Simulation summary

Q: What does HSE give for iridium on the carbon site in 3C-silicon carbide (F4̄3m)?
A: The highest thermodynamically stable charge state is 1 e and the lowest stable net charge is 0.00 e.

Q: What does optB88-vdW on rev-vdW-DF2 geometries give for an ordered monolayer of the alkyne C10H18 (R-C≡CH → RCC* + ½ H2, R = octyl) on pristine Cu(111) (grafting density 5.21 molecules/nm², 2 per simulation cell) (remark: not checked against measurements)?
A: The ΔE_rxn per molecule (vs uncoated surface + gas, negative if favourable) is -1.49 eV.

Task: estimate the r²SCAN result for lanthanum on the strontium site in tetragonal STO (I4/mcm) (charge +1, atom: O with 2 Ti at 1.96 to 1.99 Å, 1 La at 2.58 Å and 3 Sr at 2.73 to 2.97 Å, 2.6 Å from the defect).
Answer: net Bader charge on O in the ground state -1.31 e and change in O Bader charge relative to the perfect crystal 0.00 e

Task: estimate the HSE06 (relaxed in HSE06) result for F_i in a-In-Ga-Zn-O (In:Ga:Zn = 2:3:1) (mean over sites, E_F = E_c, versus ½F₂) (remark: a learned potential made the glass; not checked against measurements).
Answer: E_form, charge state -1 -3.19 eV

Q: What does binary-encounter-Bethe (BEB) theory on Hartree-Fock orbitals with an ωB97M-V threshold give for gaseous SnH2(AsH3) (name: (arsine)dihydridotin) (remark: not checked against measurements)?
A: The Maxwellian electron-impact ionization rate coefficient at T_e = 2 eV is 9.6e-16 m³/s, the Maxwellian electron-impact ionization rate coefficient at T_e = 3 eV is 5.5e-15 m³/s, the Maxwellian electron-impact ionization rate coefficient at T_e = 5 eV is 2.6e-14 m³/s and the Maxwellian electron-impact ionization rate coefficient at T_e = 10 eV is 1e-13 m³/s.

Q: What does RPBE + transition-state theory with r2SCAN vibrations give for Al3Li (Pm-3m) (0.2 at.% excess Li) (remark: the same calculation in r2SCAN missed its lab check on diffusion in compounds; a lower path may exist)?
A: The diffusion activation energy Q at 300 °C for net transport of entire formula units (not tracer diffusion) is 1.63 eV, the log10[D_f.u. (cm² s⁻¹)] for net mass transport of complete formula units, not tracer diffusion, at 100 °C is -22.3, the log10[D_f.u. (cm² s⁻¹)] for net mass transport of complete formula units, not tracer diffusion, at 300 °C is -14.9 and the log10[D_f.u. (cm² s⁻¹)] for net mass transport of complete formula units, not tracer diffusion, at 400 °C is -12.7.

Task: estimate the optB88-vdW on rev-vdW-DF2 geometries result for an ordered monolayer of the sulfonic acid C12H26O3S (R-SO3H → RSO3* + ½ H2, R = dodecyl) on pristine Ru(0001) (grafting density 3.97 molecules/nm², 1 per simulation cell) (remark: not checked against measurements).
Answer: ΔE_rxn per molecule (vs uncoated surface + gas, negative if favourable) -3.17 eV

Q: What does RPBE-D3//r2SCAN+rVV10 give for ZnMe2 adsorbed on bare bixbyite In2O3(111) (coverage 0.56 × 10¹⁴ cm⁻², molecular state) (remark: not checked against measurements; at best metastable, as a reacted form is lower in r2SCAN+rVV10)?
A: The E_slab+ads − E_slab − E_ads,free is -0.77 eV.